First-principles data

With r2SCAN+U, we obtain for Cs3MnFe2O6 (I-42d) a total magnetic moment per atom of 0.00 μ_B/atom. Calculations on BiNiO(BO3) (Pnma) with r2SCAN+U yield a modulus of rigidity of 31 GPa and a Young's modulus of elasticity of 86 GPa.